First-principles data

LAK predicts that w-BN (P6₃mc) has a lowest optical phonon at the zone centre (negative if imaginary) of 494.5 cm⁻¹.